surface-fluorinated monoclinic ZrO2(-111) (F coverage: 18.0 atoms/nm²), ligand transfer F* + In(CH3)3 → CH3* + InF(CH3)2, which hands CH3 to a top Zr atom (originally bonded to 5 F and 3 O), surface unit cell of 1.33 nm² by rev-vdW-DF2//r²SCAN+rVV10 (remark: not checked against measurements; the starting site has a lower form; the surface is metastable, as it has a lower form) -> energy of the most strongly bound state found (relative to the separated reactants) -1.13 eV, reaction energy (from the most strongly bound state found to the separated products) 2.09 eV
fluorinated β-Ga2O3(010), with 11.6 F per nm², ligand transfer F* + AlCl(CH3)2 → CH3* + AlFCl(CH3), which hands CH3 to a top Ga atom (originally bonded to 3 F and 2 O; already with 1 CH3 in place of as many F), 1.37 nm² cell by rev-vdW-DF2//r²SCAN+rVV10 (remark: not checked against measurements; the surface is metastable, as it has a lower form) -> energy of the most strongly bound state found (relative to the separated reactants) -3.08 eV
a-HfO2 surface, F surface density 6.7 nm⁻², ligand transfer F* + SiCl(CH3)3 → Cl* + SiF(CH3)3, which hands Cl to a top Hf atom (originally bonded to 5 F and 1 O), surface unit cell of 1.19 nm² by rev-vdW-DF2//r²SCAN+rVV10 (remark: not checked against measurements; one patch of a glass that a learned potential made; the surface is metastable, as it has a lower form) -> energy of the most strongly bound state found (relative to the separated reactants) -1.03 eV, reaction energy (from the most strongly bound state found to the separated products) 0.93 eV
surface-fluorinated α-Al2O3(0001), 10.2 F nm⁻², ligand transfer F* + SiHCl(CH3)2 → H* + SiFCl(CH3)2, which hands H to a top Al atom (originally bonded to 2 O and 2 F), surface unit cell of 1.37 nm² by r²SCAN+rVV10 (remark: not checked against measurements; the starting site has a lower form) -> energy of the most strongly bound state found (relative to the separated reactants) -0.66 eV, reaction energy (from the most strongly bound state found to the separated products) 0.91 eV
MgF2(110), ligand transfer F* + AlCl3 → Cl* + AlFCl2, which hands Cl to a top Mg atom (originally bonded to 5 F), surface unit cell of 1.58 nm² by rev-vdW-DF2//r²SCAN+rVV10 (remark: not checked against measurements) -> energy of the most strongly bound state found (relative to the separated reactants) -2.21 eV
LaF3(0001), ligand transfer F* + SiF2Cl2 → Cl* + SiF3Cl, which hands Cl to a top La atom (originally bonded to 9 F), surface unit cell of 1.33 nm² by HSE06-D3(BJ)//r²SCAN+rVV10 (remark: not checked against measurements) -> energy of the most strongly bound state found (relative to the separated reactants) -1.61 eV
AlN(0001) with 3 F per 4 outermost Al atoms, ligand transfer F* + BCl3 → Cl* + BFCl2, which hands Cl to a top Al atom (originally bonded to 3 N and 3 F), surface unit cell of 1.33 nm² by RPBE//r²SCAN+rVV10 (remark: not checked against measurements; the polar slab has an unscreened field) -> energy of the most strongly bound state found (relative to the separated reactants) -1.16 eV, reaction energy (from the most strongly bound state found to the separated products) 0.80 eV
a-SiO2 surface, F surface density 4.1 nm⁻², ligand transfer F* + Al(C2H5)3 → C2H5* + AlF(C2H5)2, which hands C2H5 to a top Si atom (originally bonded to 3 O and 1 F), surface unit cell of 1.45 nm² by ωB97M-V//r²SCAN+rVV10 (remark: not checked against measurements; one patch of a glass that a learned potential made; the surface is metastable, as it has a lower form) -> energy of the most strongly bound state found (relative to the separated reactants) -1.91 eV, reaction energy (from the most strongly bound state found to the separated products) 1.09 eV
LiF(100), ligand transfer F* + BBr3 → Br* + BFBr2, which hands Br to a top Li atom (originally bonded to 5 F), surface unit cell of 1.18 nm² by HSE06-D3(BJ)//r²SCAN+rVV10 (remark: not checked against measurements) -> energy of the most strongly bound state found (relative to the separated reactants) -1.63 eV, reaction energy (from the most strongly bound state found to the separated products) 1.09 eV
HfF4(100), ligand transfer F* + BBr3 → Br* + BFBr2, which hands Br to a top Hf atom (originally bonded to 6 F), surface unit cell of 1.52 nm² by RPBE//r²SCAN+rVV10 (remark: not checked against measurements) -> energy of the most strongly bound state found (relative to the separated reactants) 0.18 eV, reaction energy (from the most strongly bound state found to the separated products) -0.39 eV
α-AlF3 (11-20), ligand transfer F* + SiCl4 → Cl* + SiFCl3, which hands Cl to a top Al atom (originally bonded to 5 F), surface unit cell of 1.39 nm² by rev-vdW-DF2//r²SCAN+rVV10 (remark: not checked against measurements) -> energy of the most strongly bound state found (relative to the separated reactants) -0.95 eV, reaction energy (from the most strongly bound state found to the separated products) 0.75 eV
amorphous-state GaF3, ligand transfer F* + SiHCl(CH3)2 → Cl* + SiHF(CH3)2, which hands Cl to a top Ga atom (originally bonded to 5 F), surface unit cell of 1.39 nm² by rev-vdW-DF2//r²SCAN+rVV10 (remark: not checked against measurements; one site of one small amorphous model) -> energy of the most strongly bound state found (relative to the separated reactants) -1.22 eV, reaction energy (from the most strongly bound state found to the separated products) 0.48 eV